Calculated properties

SiBr4 in P21/c, +0.75% uniaxial strain along [001]
functional: r²SCAN+rVV10
calculated minimum direct energy gap: 4.711 eV

HgGaSSe in P-6m2
functional: LDA
remark: doubtful: it relaxed to a cell whose proportions differ from the given one's by over 8%
average volume per atom: 24.6 Å3/atom

BaSrZr2O6 in #123, [100], [001] shear strain component = +4.5%
functional: LDA
calculated minimum direct energy gap: 3.178 eV

MnSiN2 in #33, under biaxial strain of +1% in the (010) plane, other dimensions fixed
functional: r2SCAN
magnetic moment per atom: 0.00 μB/atom

cinnabar HgTe
functional: PBE
calculated band gap: 0.59 eV
experiment: HgTe (zincblende, F-43m): band gap = 0.0 eV (298 K, zero-gap, direct)

In2S3 in #166, +0.75% biaxial strain parallel to (0001)
functional: PET-OMat-S+D3(BJ) (machine-learned potential)
minimum optical phonon frequency ω_min at the Γ point (imaginary modes negative): -92.47 cm⁻¹

Ge2SbGaTe5 in P3m1
functional: LDA
N(E) within ~0.2 eV of EF: 0.308 states/eV per atom

Ca2TiSnO6 in #123
functional: LDA
remark: doubtful
conduction-band effective mass: 0.63 m_e

Sn2Ge5C in P3m1
functional: r2SCAN
N(E) within ~0.2 eV of EF: 0.076 states/eV per atom

Mg2Zn3O5 in #8
functional: MACE-MPA-0 (machine-learned potential)
average volume per atom: 12.3 Å3/atom

cubic Ba2BiTaO6 in #225
functional: PET-MAD-S 1.6 (machine-learned potential)
incompressibility: 131 GPa

NaCuCdTe2 in #115
functional: PBEsol
remark: doubtful: the gap is so narrow that the bands may be inverted
direction-averaged hole mass mh (harmonic mean): 0.126 m_e